DFT results

LDA predicts that ZrTiVN$_{3}$ (P3m1) (uniaxial [1-100] strain of -0.8%) has an electronic DOS in a window of about ±0.2 eV centered on the Fermi energy of 0.508 states/eV per atom.
PW91 predicts that IrRh2 (P-3m1) (-1.6% biaxial strain in the (0001) plane) has an electronic DOS in a window of about ±0.2 eV centered on the Fermi energy of 1.184 states/eV per atom.
MS2 predicts that TaReSe3Te (P3m1) has an electronic DOS in a window of about ±0.2 eV centered on the Fermi energy of 0.836 states/eV per atom.
r2SCAN predicts that HfPt$_{2}$NiSi$_{4}$ (Pm) has an electronic DOS in a window of about ±0.2 eV centered on the Fermi energy of 0.383 states/eV per atom.
WC predicts that GdYN$_{2}$ (P4/mmm) has an electronic DOS in a window of about ±0.2 eV centered on the Fermi energy of 0.034 states/eV per atom, a spin polarisation near the Fermi level of 65.24 % and a maximum atom-resolved spin moment of 7.054 μB.
r²SCAN+rVV10 predicts that MnFe$_{2}$Ni$_{3}$ (P4/mmm) has an electronic DOS in a window of about ±0.2 eV centered on the Fermi energy of 0.561 states/eV per atom, a spin polarisation near the Fermi level of -34.27 % and a maximum atom-resolved spin moment of 3.227 μB.
PBEsol predicts that HfZrSiGe (Pm) has an electronic DOS in a window of about ±0.2 eV centered on the Fermi energy of 0.297 states/eV per atom.
LDA (VWN) predicts that hafnium ditelluride (P-3m1) (at 6 GPa) has an electronic DOS in a window of about ±0.2 eV centered on the Fermi energy of 0.340 states/eV per atom and an average Fermi velocity of 6.360 10⁵ m/s.
PBEsol predicts that AuAg$_{3}$Sn$_{4}$ (C2/m) (in the unit cell of AuCu$_{3}$Sn$_{4}$) has an electronic DOS in a window of about ±0.2 eV centered on the Fermi energy of 0.290 states/eV per atom.
WC predicts that nickel trialuminide (R-3m) (uniaxial [0001] strain of -0.75%) has an electronic DOS in a window of about ±0.2 eV centered on the Fermi energy of 0.305 states/eV per atom and an average Fermi velocity of 6.661 10⁵ m/s.
TPSS gives FeB-type titanium monosilicide (uniaxial [001] strain of +2%) an electronic DOS in a window of about ±0.2 eV centered on the Fermi energy of 0.317 states/eV per atom.
AM05 gives VWN$_{2}$ (R-3m) (in the unit cell of ZrWN$_{2}$) an electronic DOS in a window of about ±0.2 eV centered on the Fermi energy of 0.968 states/eV per atom, an average Fermi velocity of 3.187 10⁵ m/s, a spin polarisation near the Fermi level of 47.09 % and a maximum atom-resolved spin moment of 1.517 μB.
PBE gives TaPtAl$_{2}$ (I4/mmm) an electronic DOS in a window of about ±0.2 eV centered on the Fermi energy of 0.572 states/eV per atom and an average Fermi velocity of 3.556 10⁵ m/s.
r2SCAN predicts that BaPd$_{2}$Sb$_{2}$ (P4/mmm) has an electronic DOS in a window of about ±0.2 eV centered on the Fermi energy of 0.366 states/eV per atom.
LDA predicts that Li$_{2}$MgIn (Fm-3m) has an electronic DOS in a window of about ±0.2 eV centered on the Fermi energy of 0.290 states/eV per atom and an average Fermi velocity of 10.04 10⁵ m/s.
PBEsol predicts that ordered Hf$_{0.5}$Ti$_{0.5}$Ge (Cmmm) (under biaxial strain of +0.75% in the (100) plane) has an electronic DOS in a window of about ±0.2 eV centered on the Fermi energy of 0.480 states/eV per atom, a strain-induced change in total energy of 1.046 meV per atom and an average in-plane stress (σ$_{xx}$ + σ$_{yy}$)/2 (tensile > 0) of 1.302 GPa.
PBEsol predicts that NbMo$_{2}$Se$_{4}$ (C2/m) has an electronic DOS in a window of about ±0.2 eV centered on the Fermi energy of 0.562 states/eV per atom.
optB86b-vdW predicts that Ni4SiGe (P-6m2) (on the lattice of Ir4SiGe) has an electronic DOS in a window of about ±0.2 eV centered on the Fermi energy of 0.763 states/eV per atom.
LDA gives Mo$_{2}$PS$_{2}$ (R-3m) (at 4.5 GPa) an electronic DOS in a window of about ±0.2 eV centered on the Fermi energy of 0.646 states/eV per atom.
PBEsol predicts that TiMoCo$_{6}$ (P-6m2) (under biaxial strain of +1.2% in the (0001) plane) has an electronic DOS in a window of about ±0.2 eV centered on the Fermi energy of 0.967 states/eV per atom, a strain-induced change in total energy of 5.473 meV per atom and an average in-plane stress (σ$_{xx}$ + σ$_{yy}$)/2 (tensile > 0) of 6.331 GPa.
LDA gives purple gold (AuAl$_{2}$) an electronic DOS in a window of about ±0.2 eV centered on the Fermi energy of 0.308 states/eV per atom and an average Fermi velocity of 10.84 10⁵ m/s.
r2SCAN predicts that BaZrTe$_{6}$ (Amm2) (under biaxial strain of +1.5% in the (001) plane) has an electronic DOS in a window of about ±0.2 eV centered on the Fermi energy of 0.405 states/eV per atom.
PBEsol gives TiTaC2 (P63mc) an electronic DOS in a window of about ±0.2 eV centered on the Fermi energy of 0.445 states/eV per atom.
LDA predicts that AgS (F-43m) has an electronic DOS in a window of about ±0.2 eV centered on the Fermi energy of 0.817 states/eV per atom and an average Fermi velocity of 5.172 10⁵ m/s.
PBEsol predicts that ordered Ge$_{0.5}$Si$_{2}$Sn$_{0.5}$C$_{2}$ (Imm2) (under biaxial strain of -3% in the (001) plane) (remark: doubtful: the k-mesh, or the interpolation on it, may be too coarse) has an electronic DOS in a window of about ±0.2 eV centered on the Fermi energy of 0.156 states/eV per atom.
WC gives Sr2HfRuO6 (I4/m) an electronic DOS in a window of about ±0.2 eV centered on the Fermi energy of 0.264 states/eV per atom, a spin polarisation near the Fermi level of -95.75 % and a maximum atom-resolved spin moment of 1.232 μB.
optB88-vdW gives yttrium monoxide (F-43m) (under biaxial strain of +1% in the (110) plane) an electronic DOS in a window of about ±0.2 eV centered on the Fermi energy of 0.774 states/eV per atom and an average Fermi velocity of 3.846 10⁵ m/s.
PBEsol predicts that NiAs-type MoN (P63/mmc) (+1% biaxial strain in the (0001) plane) has an electronic DOS in a window of about ±0.2 eV centered on the Fermi energy of 0.466 states/eV per atom, an average Fermi velocity of 6.933 10⁵ m/s, a strain-induced change in total energy of 4.017 meV per atom and an average in-plane stress (σ$_{xx}$ + σ$_{yy}$)/2 (tensile > 0) of 6.583 GPa.
PBEsol predicts that MnNbSi$_{2}$ (P2$_{1}$) (uniaxial [010] strain of -0.8%) has an electronic DOS in a window of about ±0.2 eV centered on the Fermi energy of 0.655 states/eV per atom, a spin polarisation near the Fermi level of 0.41 %, a maximum atom-resolved spin moment of 1.091 μB, a strain-induced change in total energy of 0.746 meV per atom and an axial stress under uniaxial loading (tensile positive) of -2.278 GPa.
PBEsol gives NbSi$_{2}$C$_{2}$Sn (P3m1) an electronic DOS in a window of about ±0.2 eV centered on the Fermi energy of 0.683 states/eV per atom.
PBEsol predicts that InSn (R-3m) has an electronic DOS in a window of about ±0.2 eV centered on the Fermi energy of 0.474 states/eV per atom, an average Fermi velocity of 13.26 10⁵ m/s and an E − E(C2/m) of 1.73 meV per atom.
SCAN gives ordered PtPdGe$_{0.5}$Si$_{1.5}$ (Pm) (at 10 GPa) an electronic DOS in a window of about ±0.2 eV centered on the Fermi energy of 0.227 states/eV per atom.